First-principles data

According to PBEsol, Al4N3F3 in C2, #5 has a formation energy of -1.99 eV per atom. According to MACE-MPA-0 (machine-learned potential), delafossite CuScO2 in R-3m has a formation energy of -2.51 eV per atom.